Calculated properties

PET-OMat-S (machine-learned potential) run on Ni2W in Immm finished: lowest optical phonon at the zone centre (negative if imaginary) = 144.6 cm⁻¹